formula, symmetry, case, method, net magnetization [μ_B/atom]
CoFe₃Ni₈, Cmmm, biaxially strained by +0.5% in the (001) plane, r²SCAN+rVV10, 1.38